Calculated properties

According to DFT (r2SCAN), the 18 Ga atoms in amorphous oxide with a metal composition of In:Ga:Zn = 1:1:2 (melt-quench model no. 7, without defects) (remark: not checked against measurements; a learned potential made the glass) has a mean initial-state 1s binding energy of the 17 Ga atoms bound to 4 O minus that of all Ga atoms of -0.01 eV.
At the DFT (r2SCAN) level, the 24 Ga atoms in amorphous InGaO_x (In/Ga = 2/1) (melt-quench model no. 4, without defects) (remark: not checked against measurements; a learned potential made the glass) shows a mean initial-state 1s binding energy of the 7 Ga atoms bound to 4 O minus that of all Ga atoms of -0.03 eV and a mean initial-state 1s binding energy of the 16 Ga atoms bound to 5 O minus that of all Ga atoms of 0.02 eV.
At the DFT (r2SCAN) level, the 48 Ga atoms in amorphous GaZnO_x (Ga/Zn = 2/1) (melt-quench model no. 7, without defects) (remark: not checked against measurements; a learned potential made the glass) shows a mean initial-state 1s binding energy of the 42 Ga atoms bound to 4 O minus that of all Ga atoms of 0.02 eV and a mean initial-state 1s binding energy of the 6 Ga atoms bound to 5 O minus that of all Ga atoms of -0.14 eV.